{"compound": "isolated neutral Ta–Pb diatomic system", "system": "lowest state found, referenced to the free atoms", "method": "scalar-relativistic PBE0", "remark": "not checked against measurements; lacks spin-orbit coupling, which matters here", "V(r = 1.2 Å) [eV]": 143.9, "V(r = 1.3 Å) [eV]": 95.01, "V(r = 1.4 Å) [eV]": 62.96, "V(r = 1.5 Å) [eV]": 41.69, "V(r = 1.6 Å) [eV]": 27.47, "V(r = 1.8 Å) [eV]": 11.15}